Simulation summary

compound; space group; case; theory; remark; result
BeO3Zn2; Imm2; temp. 600 K; r2SCAN meta-GGA; -; "upper cut-off frequency enclosing 50% of the integrated spectral thermal conductivity κ(ω) for 100 nm grains 106 cm⁻¹; upper cut-off frequency enclosing 90% of the integrated spectral thermal conductivity κ(ω) for 100 nm grains 375 cm⁻¹"
Na2Te; Fm-3m; -; r²SCAN+rVV10; without LO-TO splitting; highest phonon wavenumber at q = 0 (without LO–TO splitting) 162 cm⁻¹